Calculated properties

PBEsol gives Ca₂ScTaO₆ [#123] a calculated density of 5.212 g/cm3, a mean distance to the closest neighbouring atom of 2.102 Å, an a-axis length of 3.987 Å, a lattice parameter c of 8.060 Å and an average distance from the Ca site to its 12 nearest neighbors of 2.846 Å.
PET-OMAD-S (machine-learned potential) predicts that A15 Nb3Pt [Pm-3n] (+3% biaxial strain in the (111) plane, other dimensions held) has a strain energy of 38.53 meV per atom and a mean in-plane normal stress in the tension-positive convention of 11.49 GPa.
r²SCAN predicts that Ga₂In₂AsSb₃ [#6] (-2% biaxial strain in the (100) plane) has a d_max from In to its first coordination shell of 2.815 Å and a strain perpendicular to the (100) plane of 1.072 %.
HSE06 gives In₂Ga₂SSe₃ [#156] (-2% uniaxial strain along [11-20]) (remark: doubtful: it includes the strain energy of another functional's geometry) a strain energy of 4.531 meV per atom.
LDA predicts that CdSn₃S₂Se₂ [#166] (-0.5% biaxial strain in the (0001) plane) has an average volume per atom of 23.1 Å³/atom.
HSE06 predicts that TiGe [F-43m] (on the lattice of SnGe) has a theoretical band gap Eg of 0.89 eV.
PBE predicts that BaAg2Al [R-3m] has a theoretical band gap Eg of 0.00 eV.
PBEsol gives ordered Ga₀.₂₅Al₀.₇₅ [#65] a bulk modulus B0 of 75 GPa.
PBE gives Cd₇S₃Se₂Te₂ [#44] (+1% biaxial strain in the (010) plane) a conduction-band effective mass of 0.06 mₑ.
r2SCAN+D4 gives willemite-II trisilicon tetranitride [#220] a theoretical band gap Eg of 4.75 eV. Measurements on Si3N4 (c (cubic), Fd-3m) find a band gap of 4.8 eV.
r²SCAN gives InBAsSb [#25] an average volume per atom of 22.8 Å³/atom.
PBEsol predicts that a freestanding sheet of WSSe (+1% biaxial strain in its plane) has a conduction-band effective mass of 0.32 mₑ.